Calculations on the (100) surface of ZrTi (space group Pmmn, #59) (7.6 Å slab) with DFT (PBEsol) yield a mean distance to the nearest neighbour of 2.839 Å, a distance between the film's outermost nuclei of 6.096 Å and a shortest distance between two atoms of 2.742 Å.
Calculations on the O_C defect in Hf2CSi (space group Imm2, #44) (1 of 8 replaced) with DFT (PBEsol) yield a density of states within about 0.4 eV of the Fermi level of 0.604 states/eV per atom.
With DFT-LDA, we obtain for a sheet of HfNbS4 (under +1% of biaxial strain in its plane) a work function of 5.62 eV.
When ZrTiO4 (orthorhombic, Pbcn) is measured, the density is 5.15 g/cm³ (theoretical density from unit cell). With DFT (PBEsol), we obtain for ZrTiO4 (space group I41/a) a lattice constant a of 4.943 Å, a lattice constant c of 10.39 Å, a density of 5.314 g/cm³, a mean distance to the nearest neighbour of 1.896 Å and a shortest distance between two atoms of 1.849 Å.